Calculated properties

GeSi7 (No. 199) by a fit to the RPA's screening (on r2SCAN's bands) => inverse range of the screening 1.22 Å⁻¹
Cu18Sc17TiO36 (P-3m1) by r2SCANh (remark: the magnetic order is undecided) => largest atomic moment 0.71 μB, magnetisation 0.01 T
ZnPt5As (113) (No. 123) by r2SCAN+rVV10 => work function 5.28 eV
Sc23Al40AsO96 (C222) by HSE06 => calculated band gap with spin-orbit coupling 5.02 eV
V8MgCa7O16 (No. 12) by HSE06 => largest atomic moment 2.20 μB, magnetisation 0.00 T, lead of parallel spins over the best other order -142 meV per magnetic atom
TiCu2Te3 (20-1) (No. 12) by RPBE (remark: relaxed again to a volume 9% larger than its try's) => adsorption energy of N by RPBE 1.26 eV
NiZnLa2O6 (No. 148) by r²SCAN => density 7.19 g/cm³, energy above competing phases -34 meV/atom, cohesive energy 5.65 eV/atom
AlMoGe (No. 43) by r²SCAN => bulk modulus 175 GPa